Computed values

- orthorhombic Y3Ag4Si4 [Immm, orthorhombic]: r²SCAN field gradient Vzz (Ag) -3.83 ×10²¹ V/m², field gradient's asymmetry (Ag) 0.26
- monoclinic Cs2Pt(CN)4Br2 [C2/c, monoclinic]: r²SCAN electron mass (along b) 3.0 m_e, electron mass (at 14° from the normal to the bc plane) 5.5 m_e, electron mass (at 14° from c) 7.1 m_e